Computed values

crystal & space group & case & method & remark & isotropic hyperfine coupling constant of ¹⁷⁷Hf [MHz] & dipolar ¹⁷⁷Hf hyperfine coupling constant T (A∥ = a_iso + 2T) [MHz] \\
\hline
polar orthorhombic hafnium oxide & Pca21, orthorhombic & defect pair of a zirconium dopant on a hafnium site and an oxygen vacancy defect, charge +1, spin 1/2, on the O site with 3 Hf at a mean 2.10 Å, about C1 symmetry, nucleus: Hf with 6 O at 2.03 to 2.18 Å, 3.88 Å from the atom with the most spin & PBEsol on HSE06 geometries & the electron may be partly the host's own; the isotropic part lacks core polarization & 105 & 7.95 \\